Calculated properties

- hexagonal WMoS4 (space group P-6m2): r2SCAN+rVV10 average Bader volume of W 12.7 Å^3, average Bader volume of Mo 12.4 Å^3, average Bader volume of S 20.9 Å^3